rock-salt ZrC (Fm-3m), Sc substituting for Zr, 1 in 16
functional: PBEsol
ΔE$_{sub}$: 0.99 eV